formula  system  theory  remark  result
bare RuAl(110)  surface Ru atom (bonded to 6 Al and 4 Ru, and to F of the adsorbate; level with the adsorbate-free surface's top heavy atom; one of 2 alike) beside reacted MoF6 (split into F5Mo (on Al and Ru) and F (on Al and Ru)), coverage 1.00 per nm²  r²SCAN ΔSCF on r²SCAN+rVV10 geometries  its lab check passed, but had no case like this; other products may be lower  Ru 3d5/2 core-level shift with respect to the substrate line -0.15 eV; Ru 3d5/2 core-level shift excluding final-state screening, relative to the same line of the substrate -0.04 eV; core-hole screening contribution to the Ru 3d5/2 BE shift relative to the substrate signal -0.11 eV
clean Ru(0001)  Ru atom (in O3Ru; bonded to 3 O, and to 2 Ru of the surface) of the adsorbed product of the step RuO4 → RuO3* + O*, adsorbed at an areal density of 0.99/nm²  r²SCAN ΔSCF on r²SCAN+rVV10 geometries  not checked against measurements; the product may have lower forms; less sure for a transition metal in a compound  Ru 3d5/2 BE shift from Ru with 4 bonded O neighbors in RuO4 vapor (WF of the adsorbate-free surface added) -8.96 eV; initial-state contribution to ΔCEBE(Ru 3d5/2) w.r.t. Ru bonded to 4 O in an isolated RuO4 molecule, with the work function φ of the adsorbate-free slab added -4.66 eV; core-hole screening part of ΔEB(Ru 3d5/2) relative to Ru coordinated by 4 O in RuO4(g), with the adsorbate-free work function Φ added -4.30 eV